First-principles data

| Compound | Space group | Functional | Phonon energy below which half of the resistivity at 77 K lies [meV] |
|---|---|---|---|
| palladium ditelluride (PdTe2) | P-3m1 | DFT (r2SCAN) | 9.6 |
| Ta2Se | P4/nmm | DFT (r2SCAN) | 10 |
| Pt3Ta | Pmmn | DFT (r2SCAN) | 12 |
| GaHfNi2 | Fm-3m | PBEsol with spin–orbit coupling | 6.5 |